rhombohedral CrSc₃O₆(11-23) surface (R-3, #148) by r2SCAN+U (remark: may be polar) → specific surface energy 1.61 J m-2
cubic CuP (F-43m, #216) by DFT-r2SCAN → formation energy per atom 0.26 eV atom⁻¹
monoclinic Ti₉Zr₂₇BN₃₅ (Cm, #8), ISPIN = 1 by DFT-r2SCAN → formation energy per atom -1.87 eV atom⁻¹
tetragonal TiNdLiO₄ (P4/nmm, #129) by DFT-r2SCAN → formation energy per atom -3.31 eV atom⁻¹
cubic GaPt₂Ca₃ (Fd-3m, #227) by DFT-r2SCAN → incompressibility 66 GPa
orthorhombic Hg₃Ti₅ (Cmmm, #65) by DFT-r2SCAN → incompressibility 111 GPa
tetragonal ScLiSb (P4/nmm, #129) by r2SCAN+rVV10 → incompressibility 34 GPa
B2 YIn (Pm-3m) by DFT-r2SCAN → crystal density 6.39 g/cm3, energy relative to competing phases 18 meV per atom, crystal binding energy relative to isolated atoms 3.87 eV atom⁻¹, total DOS at the Fermi energy 0.46 per eV per atom
rhombohedral ordered Cd₀.₄Zn₀.₆S (R3m, #160), neutral cadmium-site vacancy by r2SCAN+rVV10 → total magnetic moment change ΔM upon vacancy formation 0.00 μ_B
tetragonal RhNb₂Zr₂ (I4/mmm, #139) by DFT-r2SCAN → magnetic moment per atom 0.00 μ_B/atom
sulphotsumoite (Bi₃Te₂S), lead-on-bismuth substitution by a hydrogen-like model (on r2SCAN+rVV10's band mass) (remark: a hydrogen-like estimate) → acceptor transition level of the defect above the valence band maximum (HSE06) 0.00 eV, ionisation energy of the defect's deepest level with respect to the nearer band edge (HSE06) 0.00 eV
LiGdCu2Sb2 (P-3m1) by DFT-r2SCAN → calculated Eg 0.00 eV